Simulation summary

We ran r²SCAN+U+rVV10 on K2MnBr4Cl2 (#12) and found that its electrons per atom (filled shells, Cl 3p) is 5.5 and its band centre from the valence band top (filled shells, Cl 3p) is -2.18 eV. When NbWSi4 (#12) is calculated with DFT-r2SCAN, the mean Bader charge (Nb) is 0.89 e, the mean Bader charge (W) is 0.13 e and the mean Bader charge (Si) is -0.26 e. We ran DFT-r2SCAN on Mn12P5 (#87) and found that its volume is 12.3 Å³/atom. When Sc2Se2S (#12) is calculated with DFT-r2SCAN, the elastic constant (C46) is 0.2 GPa.